Calculated properties

bare RuAl(110), ordered monolayer of the thiol C6HF5S (R-SH → RS* + ½ H2, R = pentafluorophenyl), 3.99 molecules per nm², 2 per cell by rev-vdW-DF2 (remark: this kind of calculation missed its lab check; r2SCAN+rVV10's magnetism here may be an artefact; such tilts were far too large; a packing with broken molecules is lower, so the layer may not last) → mean tilt of the tails from the surface normal 27.5 degrees
WF6 on clean Ru(10-10), adsorbed without dissociation, 1.09/nm² by r2SCAN+rVV10 → net Bader charge on the adsorbate -1.22 e, work function change on adsorption 1.35 eV
amorphous In-Ga-Zn oxide (In:Ga:Zn = 2:1:3), Zn atom (bonded to 4 O; 3.21 Å from the defect) at an O vacancy (charge 0; the missing O was bonded to 3 In and 1 Zn; nearest metals In at 2.2 Å, In at 2.3 Å, Zn at 2.4 Å, Zn at 3.2 Å and Zn at 3.2 Å) by DFT-r2SCAN (remark: not checked against measurements; a learned potential made the glass; it may ionize in a larger cell; includes a lasting rearrangement of the glass; with the core hole its sign may differ) → initial-state Zn 1s binding-energy shift (relative to its element's mean in the defect-free film) -0.20 eV, initial-state Zn 1s binding-energy shift (relative to the same atom without the defect) 0.00 eV
adsorbate-free Ir(111), band of the rock of CH3 bonded to Pt (mixed with the bend of CH bonded to two C and Pt; 5 modes per cell) at the reacting site after the step Pt(MeCp)Me3 → Pt(MeCp)Me2* + Me*, 1.0 nm² surface cell by rev-vdW-DF2 (remark: not checked against measurements; other bonds also changed, which the equation doesn't show; the product may have lower forms) → infrared intensity (per cell, field normal to the surface) 12 km/mol
clean amorphous InGaZnO4 surface, band of the antisymmetric C-H stretch of CH3 bonded to two Zn (the higher in wavenumber of 2 such; one mode per cell) at the reacting site after the step AlMe2* → AlMe* + Me* (earlier: AlMe3 monomer dissociates at its bond to Me), 1.2 nm² surface cell by r2SCAN+rVV10 (remark: not checked against measurements; one small patch, and a learned potential made the glass; the product may have lower forms) → infrared intensity (per cell, field normal to the surface) 0.5 km/mol
wurtzite-type AlN with zinc substituted on 8.33% and hafnium on 8.33% of the cation sites, (0001) thin film, -1% epitaxial strain, one Al40Zn4Hf4N48 SQS supercell, lowest unconstrained path found for ferroelectric switching of 48 f.u. by DFT-PBEsol (remark: not checked against measurements) → switching barrier 87.4 meV per formula unit
an N vacancy near the interface of Si3N4 on the polar faces of GaN, 2.2 Å into the amorphous Si3N4 from interface 2, the N face, (000-1), of GaN against Si3N4, at a site bonded to 3 Si by TASK (remark: one site in one model; not converged with the cell's size; the same calculation in HSE06 missed its lab check) → effective correlation energy U (charge 0) 0.63 eV
Ge(110) covered by 1 ML H (one per top Ge atom), etch step (*Ge)(*GeH)2GeBr + Br(g) → (*GeH)2GeBr2 + *Ge• (Br• breaking the Ge-Ge back bond), 1.36 nm² supercell by r2SCAN+rVV10 (remark: not checked against measurements; without the halogen atom's spin-orbit coupling) → reaction energy (from the separated reactants to the product) -1.19 eV
beta-Ga2O3 in C2/m, Li on Ga's site next to N on O's site, charge +1, spin 1, on the Ga site with 4 O at a mean 1.84 Å and the O site with 3 Ga at a mean 1.91 Å, about C1 symmetry, nucleus: O with 3 Ga at 1.84 to 1.92 Å, 2.61 Å from the atom with the most spin by r2SCAN on HSE06 geometries (remark: in a test radical the isotropic part was over 25% off the all-electron value) → isotropic ¹⁷O hyperfine coupling a -8.96 MHz, axial ¹⁷O hyperfine coupling b (A∥ = a + 2b) -2.48 MHz
polar orthorhombic (Pca21) HfO2 with Y on 9.38% of the cation sites and V on 9.38% of the cation sites, stress-free, one quasi-random Hf26Y3V3O64 cell, uniform polarization reversal with the polar and spacer layers swapping roles by DFT-PBEsol (remark: not checked against measurements; another path to the same state is lower) → switching barrier 50.4 meV per formula unit
amorphous Ga-Zn oxide (Ga:Zn = 1:1), Ga atom (bonded to 4 O; 3.46 Å from the defect) at an O vacancy (charge 0; the missing O was bonded to 1 Ga and 3 Zn; nearest metals Zn at 1.4 Å, Zn at 1.8 Å, Zn at 2.1 Å, Ga at 2.2 Å and Ga at 3.5 Å) by DFT-r2SCAN (remark: such values missed their lab check; a learned potential made the glass) → quadrupole coupling C_Q of ⁷¹Ga 16.0 MHz, field-gradient asymmetry η 0.43
HfZrO4 in Pc, Mg on the Hf site neighboring N on the O site (MgHf–NO), polar orthorhombic phase, Hf and Zr in alternate (001) planes, charge +2, spin 1/2, on the O site with 2 Hf and 1 Zr at a mean 2.11 Å, about C1 symmetry, nucleus: O with 2 Hf at 2.10 to 2.36 Å and 2 Zr at 2.22 Å, 3.64 Å from the atom with the most spin by DD-PBE0 on HSE06 geometries → isotropic ¹⁷O hyperfine coupling a -2.62 MHz, axial ¹⁷O hyperfine coupling b (A∥ = a + 2b) -1.31 MHz, quadrupole coupling eQVzz/h of ¹⁷O 0.92 MHz, net spin on the atom (in its Voronoi cell) 0.007 electrons